Simulation summary

According to r²SCAN+rVV10 with HSE06 band edges, MoSe2 on WTeSe (remark: this method failed a lab check: barrier for holes) has a hole barrier from the lower sheet into the upper of 0.212 eV.
At the r²SCAN+rVV10 level, α-Co2Si(100) on monoclinic strontium metasilicate (11-1) (remark: this method failed a lab check: work of separation) shows a work of separation of 1.12 J/m².
At the r²SCAN+rVV10 level, P-62m SrP(10-10) on I-42d CuGaS2(101) shows a work of separation of 1.17 J/m², a shortest distance across of 2.34 Å and an interface dipole of -2.11 eV.
At the DFT (r2SCAN) level, zinc telluride (110) covered by IrGe shows an interface energy of 1.00 J/m².
According to r²SCAN+rVV10 with HSE06 band edges, Im-3m W(100) on I-42d SiO2(100), fit 4 (remark: this method failed a lab check: a barrier's change between two metals on one substrate) has an electron barrier of 2.94 eV and a hole barrier of 4.89 eV. Experiment gives W on SiO2 (amorphous) a Schottky barrier for electrons of 3.6 eV (film, 300 K, photoelectric threshold, metal into oxide, internal photoemission).
According to r²SCAN+rVV10, cubic MgAu(110) on tetragonal yttrium pyrogermanate (101) (remark: this method failed a lab check: work of separation) has a work of separation of 1.52 J/m².
At the r²SCAN+rVV10 with HSE06 band edges level, Pnma NaMgF3(001) on F-43m GaN(110) shows a valence offset (film less substrate) of -4.73 eV and a conduction offset (film less substrate) of 1.88 eV.
According to DFT (r2SCAN), Ti5Si3 on InAlP2(001) has an interface energy of 0.240 J/m².
According to r²SCAN+rVV10 with HSE06 band edges, the nickel(001)–corundum-structured gallium oxide (0001) interface has an electron barrier of 1.38 eV. When Ni on Ga2O3 (β) is measured, the Schottky barrier for electrons is 1.3 eV (Si-doped layer, ideality factor 1.07, J-V).
According to r²SCAN+rVV10, Pmc21 ScAlN2(100) [wurtzite (11-20)] on P63mc InN(10-10) has a work of separation of 2.06 J/m², a shortest distance across of 1.94 Å and an interface dipole of 0.385 eV.
At the r²SCAN+rVV10 with HSE06 band edges level, cubic gallium arsenide (110) covered by tetragonal Ba3In2O6(001), fit 2 shows a valence offset (film less substrate) of -1.41 eV and a conduction offset (film less substrate) of -0.603 eV.
According to r²SCAN+rVV10, P42/mnm CoGa3(100) on F-43m CdTe(110) (remark: this method failed a lab check: work of separation) has a work of separation of 1.04 J/m².
At the DFT (r2SCAN) level, In2AsP(001) covered by ruthenium shows an interface energy of 0.615 J/m².
At the r²SCAN+rVV10 with HSE06 band edges level, chalcopyrite magnesium germanium phosphide (001) covered by cubic germanium telluride (100) shows a valence offset (film less substrate) of 0.549 eV and a conduction offset (film less substrate) of -1.25 eV.
According to r²SCAN+rVV10 with HSE06 band edges, 1L-scandium oxybromide/1L-MoSSe has an electron barrier from the lower sheet into the upper of 0.357 eV.
At the r²SCAN+rVV10 level, TaNb2VTe8 in R3m shows a work of adhesion to MgO(001) by r2SCAN+rVV10 of 0.41 J/m².